{"formula": "LaAu₅", "sg": "F4̄3m, no. 216", "xc": "phonons alone in PBEsol, at 300 K", "electronic mean free path ℓ at T = 300 K [nm]": 4.3}
{"formula": "SrNiP", "sg": "P6̄m2, no. 187", "xc": "phonons alone in PBEsol, at 300 K", "electronic mean free path ℓ at T = 300 K [nm]": 7.6}
{"formula": "CaPt₂Zn₃", "sg": "P6/mmm, no. 191", "xc": "phonons alone in PBEsol, at 300 K", "electronic mean free path ℓ at T = 300 K [nm]": 12.6}
{"formula": "LiRh₂Al", "sg": "Fm3̄m, no. 225", "xc": "phonons alone in PBEsol, at 300 K", "electronic mean free path ℓ at T = 300 K [nm]": 10.3}
{"formula": "Li₂NiN", "sg": "P3̄m1, no. 164", "xc": "phonons alone in PBEsol, at 300 K", "electronic mean free path ℓ at T = 300 K [nm]": 25.7}
{"formula": "LaRuSiH", "sg": "P4/nmm, no. 129", "xc": "phonons alone in PBEsol, at 300 K", "electronic mean free path ℓ at T = 300 K [nm]": 6.5}
{"formula": "TiAl3-type Pd3In", "sg": "I4/mmm", "xc": "phonons alone in PBEsol, at 300 K", "electronic mean free path ℓ at T = 300 K [nm]": 25.1}
{"formula": "La₂Ir₂I", "sg": "P6̄m2, no. 187", "xc": "phonons alone in PBEsol, at 300 K", "electronic mean free path ℓ at T = 300 K [nm]": 2.6}
{"formula": "IrSn₂", "sg": "Fm3̄m, no. 225", "xc": "phonons alone in r2SCAN, at 300 K", "electronic mean free path ℓ at T = 300 K [nm]": 8.5}
{"formula": "V₂ZnC", "sg": "R3̄m, no. 166", "xc": "phonons alone in PBEsol, at 300 K", "electronic mean free path ℓ at T = 300 K [nm]": 5.1}
{"formula": "LiPt₂", "sg": "Fd3̄m, no. 227", "xc": "phonons alone in PBEsol, at 300 K", "electronic mean free path ℓ at T = 300 K [nm]": 9.0}
{"formula": "YPaPt₄", "sg": "I4mm, no. 107", "xc": "phonons alone in PBEsol, at 300 K", "electronic mean free path ℓ at T = 300 K [nm]": 15.7}
{"formula": "Sr₂RhH₆", "sg": "Fm3̄m, no. 225", "xc": "phonons alone in PBEsol, at 300 K", "electronic mean free path ℓ at T = 300 K [nm]": 23.2}
{"formula": "CeHf₃N₄", "sg": "R3̄m, no. 166", "xc": "phonons alone in PBEsol, at 300 K", "electronic mean free path ℓ at T = 300 K [nm]": 9.5}
{"formula": "TaW₃B₄", "sg": "Pmm2, no. 25", "xc": "phonons alone in PBEsol, at 300 K", "electronic mean free path ℓ at T = 300 K [nm]": 7.9}
{"formula": "KHf3P4", "sg": "R-3m", "xc": "phonons alone in PBEsol, at 300 K", "electronic mean free path ℓ at T = 300 K [nm]": 5.1}
{"formula": "Hf₂InB₂", "sg": "P6₃/mmc, no. 194", "xc": "phonons alone in PBEsol, at 300 K", "electronic mean free path ℓ at T = 300 K [nm]": 12.9}
{"formula": "NaLiNiH₄", "sg": "Pmmm, no. 47", "xc": "phonons alone in PBEsol, at 300 K", "electronic mean free path ℓ at T = 300 K [nm]": 40.0}
{"formula": "Ni₂CuAgSn₄", "sg": "P3̄m1, no. 164", "xc": "phonons alone in PBEsol, at 300 K", "electronic mean free path ℓ at T = 300 K [nm]": 13.3}
{"formula": "Li7B2", "sg": "P-6m2", "xc": "phonons alone in PBEsol, at 300 K", "electronic mean free path ℓ at T = 300 K [nm]": 9.1}
{"formula": "ThCo₂B₂", "sg": "I4/mmm, no. 139", "xc": "phonons alone in PBEsol, at 300 K", "electronic mean free path ℓ at T = 300 K [nm]": 12.4}
{"formula": "C15 RbBi₂", "xc": "phonons alone in PBEsol, at 300 K", "electronic mean free path ℓ at T = 300 K [nm]": 4.7}
{"formula": "Ba₃In₂Ge₂", "sg": "Immm, no. 71", "xc": "phonons alone in PBEsol, at 300 K", "electronic mean free path ℓ at T = 300 K [nm]": 3.3}
{"formula": "YCdPb", "sg": "I4/mmm, no. 139", "xc": "phonons alone in PBEsol, at 300 K", "electronic mean free path ℓ at T = 300 K [nm]": 12.9}
{"formula": "Zr₆CoBi₂", "sg": "P6̄2m, no. 189", "xc": "phonons alone in PBEsol, at 300 K", "electronic mean free path ℓ at T = 300 K [nm]": 3.0}
{"formula": "PtZn₂", "sg": "P4/mmm, no. 123", "xc": "phonons alone in PBEsol, at 300 K", "electronic mean free path ℓ at T = 300 K [nm]": 22.4}
{"formula": "CaIr2Si2", "sg": "I4/mmm", "xc": "phonons alone in r2SCAN, at 300 K", "electronic mean free path ℓ at T = 300 K [nm]": 15.8}
{"formula": "Th₂Bi₂AsSe", "sg": "P4mm, no. 99", "xc": "phonons alone in PBEsol, at 300 K", "electronic mean free path ℓ at T = 300 K [nm]": 20.7}
{"formula": "Zr2Cd", "sg": "I4/mmm", "xc": "phonons alone in PBEsol, at 300 K", "electronic mean free path ℓ at T = 300 K [nm]": 5.5}
{"formula": "Na2Ca2N", "sg": "R-3m", "xc": "phonons alone in PBEsol, at 300 K", "electronic mean free path ℓ at T = 300 K [nm]": 26.4}
{"formula": "PtAl₅", "sg": "I4/mcm, no. 140", "xc": "phonons alone in PBEsol, at 300 K", "electronic mean free path ℓ at T = 300 K [nm]": 15.6}
{"formula": "ordered Mg₀.₅Zn₀.₅Pt", "sg": "I4/mmm, no. 139", "xc": "phonons alone in PBEsol, at 300 K", "electronic mean free path ℓ at T = 300 K [nm]": 34.2}